DFT results

We ran RPBE on rescaled rev-vdW-DF2 geometries on a layer of atomic H on the ferromagnetic Co(0001) surface (10.5 H atoms/nm²) (remark: the same calculation in rev-vdW-DF2 missed its lab check on pure metals) and found that its E_ads per H atom (reference ½ H2 gas, exothermic < 0) is -0.36 eV.
We ran r2SCAN+rVV10 on rescaled rev-vdW-DF2 geometries on a layer of atomic H on the W(110) surface (10.5 H atoms/nm²) (remark: the same calculation in rev-vdW-DF2 missed its lab check on pure metals) and found that its E_ads per H atom (reference ½ H2 gas, exothermic < 0) is -0.82 eV.
We ran r2SCAN+rVV10 on rescaled rev-vdW-DF2 geometries on a layer of atomic H on the Si/Ti-terminated C54-TiSi2(131) surface (axes a < b < c, 9.5 H atoms/nm²) (remark: the same calculation in rev-vdW-DF2 missed its lab check on pure metals) and found that its E_ads per H atom (reference ½ H2 gas, exothermic < 0) is -0.24 eV.
When a layer of atomic H on the Ni-terminated δ-Ni2Si(100) surface (axes b < a < c, 9.6 H atoms/nm²) is calculated with RPBE on rescaled rev-vdW-DF2 geometries (remark: the same calculation in rev-vdW-DF2 missed its lab check on pure metals; the clean slab may be magnetic; metastable, as a structure with two adatoms bonded lies lower), the E_ads per H atom (reference ½ H2 gas, exothermic < 0) is -0.10 eV.